Simulation summary

Formula, System, Method, Remark, Isotropic ⁴³Ca hyperfine coupling a [MHz], Anisotropic ⁴³Ca hyperfine constant b (A∥ = a + 2b) [MHz]
wurtzite AlN, "Ca on the Al site complexed with Li on the Al site, charge 0, spin 1/2, about C1 symmetry, nucleus: Ca with 5 N at 2.21 to 2.89 Å, part of the defect, 2.48 Å from the atom with the most spin", PBEsol on HSE06 geometries, the isotropic part lacks core polarization, -4.14, -1.65
monoclinic HfO2, "Ca on the Hf site complexed with a vacant O site, charge -1, spin 1/2, on the O site with 3 Hf at a mean 2.08 Å, about C1 symmetry, nucleus: Ca with 6 O at 2.18 to 2.35 Å, part of the defect, 4.01 Å from the atom with the most spin", PBEsol on HSE06 geometries, the isotropic part lacks core polarization, -20.7, -2.15